Within r²SCAN, ZrPd6Cu in P4/mmm is found to have a volume of 15.1 Å³ per atom.

Within r²SCAN, Zr2ON2 in No. 73 is found to have a volume of 13.0 Å³ per atom.